Mg₂Zn₂Se₃Te (space group C2)
functional: PET-OMAD-S (machine-learned potential)
compression modulus: 49 GPa

Ba₂MgSe₂F₂ (space group P4̄m2), keeping the Ba₂CdSe₂F₂ lattice
functional: PBEsol
compression modulus: 46 GPa

Pd5Bi (space group Cmme)
functional: r2SCAN
compression modulus: 153 GPa

IrCu (space group I4₁/amd)
functional: SevenNet-0 (machine-learned potential)
compression modulus: 248 GPa

Ca₂PtO₄ (space group Cmmm)
functional: BEEF-vdW
compression modulus: 92 GPa

BaPbHgO₂Cl₂ (space group Cm), keeping the BaPbHgO₂Br₂ lattice
functional: MACE-MPA-0+D3(BJ) (machine-learned potential)
compression modulus: 23 GPa

RuIn₂ (space group Fddd)
functional: MACE-MPA-0 (machine-learned potential)
compression modulus: 112 GPa

In13C2 (space group R-3m)
functional: PET-OMat-S (machine-learned potential)
compression modulus: 36 GPa